PBEsol predicts that tin substituted for nickel at the (110) twin boundary in MnP-structured NiSi (solute coverage 1.47 atoms/nm²) (remark: not checked against measurements) has an energy of segregation from the same kind of site in bulk NiSi to the most stable site (negative if bound) of -0.77 eV.